Calculated properties

Q: What does r2SCAN meta-GGA give for MgAs2 (I4_122)?
A: The elastic constant (C11) is 52.2 GPa, the elastic constant (C12) is 38.7 GPa, the elastic constant (C13) is 29.2 GPa, the elastic constant (C33) is 89.3 GPa, the elastic constant (C44) is 26.9 GPa and the elastic constant (C66) is 33.8 GPa.

Q: What does r2SCAN+rVV10 give for stibioclaudetite (SbAsO3) (P21/c)?
A: The formation energy is -1.39 eV/atom.

Q: What does HSE06 + SOC give for negative charge carriers (e⁻) in barium tetragermanate-type BaSi4O9 (P321)?
A: The Seebeck coefficient at 900 K (doping 1e+18 per cm³) is -602 μV/K, the Seebeck coefficient at 900 K (doping 1e+19 per cm³) is -405 μV/K, the Seebeck coefficient at 900 K (doping 1e+20 per cm³) is -219 μV/K and the Seebeck coefficient at 900 K (doping 1e+21 per cm³) is -93 μV/K.

Q: What does PBEsol + SOC give for Y3SnC (Pm-3m)?
A: The plasma energy is 3.1 eV, the root mean square Fermi speed is 0.45 ×10⁶ m/s, the coupling weighted logarithmic mean phonon energy is 19 meV, the coupling weighted root mean square phonon energy is 28 meV, the lambda times mean square phonon energy is 170 meV² and the phonon energy below which half of lambda lies is 18 meV.

Q: What does r2SCAN+rVV10 give for TlTmSe2 (R-3m)?
A: The rms displacement along one axis at 298 K (Tl) is 0.148 Å, the rms displacement along one axis at 298 K (Tm) is 0.092 Å and the rms displacement along one axis at 298 K (Se) is 0.095 Å.

Q: What does r2SCAN meta-GGA give for Y2AgAuO4 (P-6m2)?
A: The largest Pockels coefficient is 0.19 pm/V, the largest n3r is 2.11 pm/V and the largest n3r over the permittivity along the field is 0.19 pm/V.

Q: What does r2SCAN meta-GGA give for InGaS3 (P61)?
A: The highest phonon frequency is 392 cm-1, the highest longitudinal phonon frequency at gamma is 392 cm-1, the mean phonon frequency is 211 cm-1, the Debye temperature of the mean phonon frequency is 404 K, the widest phonon gap is 11 cm-1 and the zero point energy is 39.2 meV/atom.

Task: estimate the r2SCAN meta-GGA result for BaGaON (Pca21) (remark: without LO-TO splitting).
Answer: highest zone-center phonon 743 cm-1